First-principles data

## an isolated pair of neutral N and Mg atoms, lowest electronic state found, relative to the separate atoms
scalar-relativistic Hartree-Fock results
remark: not checked against measurements
interatomic potential at 1.3 Å: 8.326 eV
interatomic potential at 1.4 Å: 5.109 eV
interatomic potential at 1.5 Å: 3.090 eV
interatomic potential at 1.6 Å: 1.879 eV
interatomic potential at 1.8 Å: 0.596 eV
interatomic potential at 2 Å: 0.209 eV